{"compound": "brookite TiO2", "space_group": "Pbca", "system": "(010) surface, 4.6 Å film", "method": "HSE06", "valence band maximum below the vacuum level [eV]": 9.3, "experimental value": "TiO2 (phase not stated): ionisation energy = 7.3 eV"}
{"compound": "orthorhombic MgGeN2", "space_group": "Pna21", "system": "(010) surface, 16.6 Å film", "method": "GGA-PBE", "valence band maximum below the vacuum level [eV]": 5.5}
{"compound": "ScGe2SbSe5", "space_group": "P3m1", "system": "sheet, 1 layer", "method": "rev-vdW-DF2", "remark": "doubtful", "valence band maximum below the vacuum level [eV]": 5.1}
{"compound": "Ge2STe", "space_group": "Cm", "system": "(010) surface, 4.0 Å film", "method": "GGA-PBE", "valence band maximum below the vacuum level [eV]": 5.0}
{"compound": "Zn2SSe", "space_group": "P3m1", "system": "(11-20) facet, 9.9 Å thick film", "method": "PBEsol+D3(BJ)", "valence band maximum below the vacuum level [eV]": 6.0}
{"compound": "CdTe", "system": "(110) film, ~9 Å thick, outermost Te replaced by S", "method": "LDA", "valence band maximum below the vacuum level [eV]": 5.7}
{"compound": "chalcopyrite MgSiAs2", "system": "(110) facet, 4.2 Å thick film", "method": "revPBE+D3(BJ)", "valence band maximum below the vacuum level [eV]": 5.2}
{"compound": "AlN", "space_group": "Fm-3m", "system": "(001) surface, 14.2 Å film", "method": "r²SCAN", "valence band maximum below the vacuum level [eV]": 4.9, "experimental value": "AlN (P63mc): ionisation energy = 9.5 eV (air-exposed epitaxial film, unchanged after sputter and anneal, synchrotron ARUPS)"}
{"compound": "SrCaCd2Br8", "system": "sheet", "method": "HSE06", "valence band maximum below the vacuum level [eV]": 8.3}
{"compound": "Sr2HfTiO6", "space_group": "I4/m", "system": "(100) surface, 11.2 Å film", "method": "GGA-PBEsol", "valence band maximum below the vacuum level [eV]": 6.3}
{"compound": "GaAl2PAs2", "space_group": "Imm2", "system": "(100) facet, 5.9 Å thick film", "method": "HSE06@PBE", "valence band maximum below the vacuum level [eV]": 5.7}
{"compound": "ZnCdTe2", "space_group": "I-42d", "system": "(110) facet, 11.1 Å thick film", "method": "GGA-PBEsol", "valence band maximum below the vacuum level [eV]": 5.2}
{"compound": "ZnMg2O3", "space_group": "Immm", "system": "(001) facet, 18.1 Å thick film", "method": "PW91", "valence band maximum below the vacuum level [eV]": 4.1}
{"compound": "brucite (MgH2O2)", "system": "sheet, 2 ML", "method": "LDA", "valence band maximum below the vacuum level [eV]": 4.6}
{"compound": "Bi2Te3", "space_group": "R-3m", "system": "sheet, 3 ML", "method": "LDA", "valence band maximum below the vacuum level [eV]": 5.1, "experimental value": "Bi2Te3 (R-3m): ionisation energy = 5.3 eV (photoemission threshold)"}
{"compound": "B6N3AsP2", "space_group": "P31m", "system": "(10-10) surface, 8.7 Å film", "method": "GGA-PBE", "valence band maximum below the vacuum level [eV]": 4.4}